{"compound": "tetragonal perovskite BaTiO3", "system": "Zn replacing Ti (ZnTi), under the most favourable growth conditions for the dopant, Δμ_Zn = -2.18 eV and Δμ_Ti = -8.88 eV relative to the elemental phases", "method": "r2SCAN with HSE06 band edges + a polaron self-interaction correction", "remark": "the perfect host is probably unstable at 0 K; not checked against measurements", "E_f(q = -1, E_F = E_VBM) [eV]": 2.91}
{"compound": "Ti substituting for Al at the Σ3 (111)[1-10] symmetric tilt grain boundary in RhAl with the CsCl structure", "system": "1 solute atom per 0.61 nm²", "method": "r2SCAN meta-GGA", "remark": "not checked against measurements", "E_seg at the most stable segregation site, relative to a substitutional site in bulk RhAl (negative if bound) [eV]": -0.18}